First-principles data

Formula, Functional, Remark, Result
amorphous Ge14Te86, r2SCAN+rVV10, a learned potential made the glass, average Born effective charge of Ge 2.05 e; average Born effective charge of Te -0.33 e
SiAlPMgOx glass (Si:Al:P:Mg = 62:18:13:7), r2SCAN+rVV10, a learned potential made the glass; this method failed its lab check; its conductivities tend to be low, thermal conductivity at 100 K from Allen-Feldman theory 0.448 W m-1 K-1; thermal conductivity at 150 K from Allen-Feldman theory 0.620 W m-1 K-1; thermal conductivity at 200 K from Allen-Feldman theory 0.740 W m-1 K-1; thermal conductivity at 250 K from Allen-Feldman theory 0.827 W m-1 K-1; thermal conductivity at 400 K from Allen-Feldman theory 0.982 W m-1 K-1; thermal conductivity at 500 K from Allen-Feldman theory 1.04 W m-1 K-1